Crystal; Case; Theory; Remark; Result
methylated a-SiO2 representing SiOCH, with surface densities of 2.8 nm⁻² for Si-CH3 and 1.4 nm⁻² for OH; "reaction [C4H10O3Si]H* + RuO4 → [C4H10O3Si]ORuO2(OH)* at a full inhibitor layer of butyltrihydroxysilane (bound by Si(nBu)(OH)3 → SiC4H11O3* + H*; 2.8 per nm²), 10 Pa gas pressure, 1.45 nm² cell"; transition-state theory on r2SCAN+rVV10; "not checked against measurements; an unconfirmed saddle; one patch of a glass that a learned potential made; the slab may have a lower form; with estimated vibrations"; "Arrhenius activation energy of the reaction from the adsorbed state (250 °C) 0.91 eV; log10 of the prefactor of the reaction from the adsorbed state in s⁻¹ (250 °C) 12.4; log10 of the rate constant of the reaction from the adsorbed state in s⁻¹ (250 °C) 3.6; log10 of the reverse rate constant in s⁻¹ (250 °C) 0.2; log10 of the forward rate per site in s⁻¹, ignoring the reverse reaction (250 °C) -3.6"
a-Al2O3 (7.2 OH/nm²); "reaction O-H* + Mo(NtBu)2(NMe2)2 → O-Mo(NtBu)2(NMe2)* + HNMe2 (Mo(NtBu)2(NMe2)2 = bis(tert-butylimido)bis(dimethylamido)molybdenum) at a full inhibitor layer of acetylacetone (enol) (bound by Hacac + OH* → C5H7O2* + H2O; 3.6 per nm²), less one molecule per cell,, 10 Pa gas pressure, 1.11 nm² cell"; transition-state theory on HSE06-D3(BJ)//r2SCAN+rVV10; "not checked against measurements; a lower path may exist; crowded by its periodic images; one patch of a glass that a learned potential made; the slab has a lower form; with estimated vibrations"; "Arrhenius activation energy of the reaction from the adsorbed state (250 °C) 2.10 eV; log10 of the rate constant of the reaction from the adsorbed state in s⁻¹ (250 °C) -11.8"
β-Si3N4(0001) surface terminated with 6.0 Si-H and 6.0 NH groups per nm²; reaction Si-H* + aniline → Si-NHPh* + H2, 10 Pa gas pressure, 1.50 nm² cell; transition-state theory on r2SCAN+rVV10; this method missed its lab check on sticking probabilities; "Arrhenius activation energy of the reaction from the adsorbed state (250 °C) 2.19 eV; log10 of the prefactor of the reaction from the adsorbed state in s⁻¹ (250 °C) 12.2; log10 of the rate constant of the reaction from the adsorbed state in s⁻¹ (250 °C) -8.9; log10 of the reverse rate constant in s⁻¹ (250 °C) -12.4; log10 of the reaction probability per collision (250 °C) -20.8"
clean W(110); "reaction SiH2(NEt2)2 → SiH(NEt2)2* + H* (SiH2(NEt2)2 = bis(diethylamino)silane) at a full inhibitor layer of butanethiol (bound by BuSH → C4H9* + S* + ½ H2; 2.7 per nm²), 10 Pa gas pressure, 1.48 nm² cell"; transition-state theory on r2SCAN+rVV10; "not checked against measurements; from a constrained structure, not a true saddle; the inhibitors move aside, over an unknown barrier; the top may be a constrained point on the way into the layer; with estimated vibrations"; "Arrhenius activation energy of the reaction from the adsorbed state (250 °C) 1.29 eV; log10 of the prefactor of the reaction from the adsorbed state in s⁻¹ (250 °C) 12.1; log10 of the rate constant of the reaction from the adsorbed state in s⁻¹ (250 °C) -0.4; log10 of the reverse rate constant in s⁻¹ (250 °C) -0.5; log10 of the reaction probability per collision (250 °C) -11.6"
clean Ru(0001); "reaction HfCpCl3 → Hf(C5H5)Cl2* + Cl* (HfCpCl3 = trichloro(cyclopentadienyl)hafnium) at a full inhibitor layer of (dimethylamino)trimethylsilane (bound by SiMe3(NMe2) → SiC5H14N* + ½ H2; 1.9 per nm²), 10 Pa gas pressure, 1.57 nm² cell"; transition-state theory on rev-vdW-DF2//r2SCAN+rVV10; "not checked against measurements; from a constrained structure, not a true saddle; the inhibitors move aside, over an unknown barrier; the top may be a constrained point on the way into the layer; with estimated vibrations"; "Arrhenius activation energy of the reaction from the adsorbed state (250 °C) 0.57 eV; log10 of the rate constant of the reaction from the adsorbed state in s⁻¹ (250 °C) 6.6; log10 of the reverse rate constant in s⁻¹ (250 °C) 2.6; log10 of the forward rate per site in s⁻¹, ignoring the reverse reaction (250 °C) -3.8"
clean (100)-oriented TiN surface; "reaction [C4H11O3Si]* + Ru(tmm)(CO)3 → [C4H11O3Si]Ru(tmm)(CO)2* + CO (Ru(tmm)(CO)3 = tricarbonyl(trimethylenemethane)ruthenium) at a full inhibitor layer of butyltrihydroxysilane (bound by Si(nBu)(OH)3 → SiC4H11O3* + ½ H2; 5.6 per nm²), 10 Pa gas pressure, 1.78 nm² cell"; transition-state theory on rev-vdW-DF2//r2SCAN+rVV10; "not checked against measurements; from a constrained structure, not a true saddle; its electronic state is in doubt; with estimated vibrations"; "Arrhenius activation energy of the reaction from the adsorbed state (250 °C) 8.34 eV; log10 of the rate constant of the reaction from the adsorbed state in s⁻¹ (250 °C) -69.1"
a-HfO2 (6.7 OH/nm²); "reaction [C6H13S]* + HfCl4 → Cl* + [C6H13S]HfCl3 at a full inhibitor layer of hexanethiol (bound by HexSH + OH* → C6H13S* + H2O; 4.2 per nm²), 10 Pa gas pressure, 1.19 nm² cell"; transition-state theory on HSE06-D3(BJ)//r2SCAN+rVV10; "not checked against measurements; from a constrained structure, not a true saddle; one patch of a glass that a learned potential made; the top may be a constrained point on the way into the layer; with estimated vibrations"; "Arrhenius activation energy of the reaction from the adsorbed state (250 °C) 1.19 eV; log10 of the rate constant of the reaction from the adsorbed state in s⁻¹ (250 °C) 1.6; log10 of the reaction probability per collision (250 °C) -5.6"
a-TiO2 (4.1 OH/nm²); "reaction O-H* + Hf(NMe2)4 → O-Hf(NMe2)3* + HNMe2 (Hf(NMe2)4 = tetrakis(dimethylamido)hafnium) at a full inhibitor layer of acetylacetone (enol) (bound by Hacac + OH* → C5H7O2* + H2O; 2.0 per nm²), 10 Pa gas pressure, 1.46 nm² cell"; transition-state theory on optB88-vdW//r2SCAN+rVV10; "not checked against measurements; one patch of a glass that a learned potential made; with estimated vibrations"; "Arrhenius activation energy of the reaction from the adsorbed state (250 °C) 0.65 eV; log10 of the rate constant of the reaction from the adsorbed state in s⁻¹ (250 °C) 6.8; log10 of the reverse rate constant in s⁻¹ (250 °C) -0.1; log10 of the reaction probability per collision (250 °C) -4.8"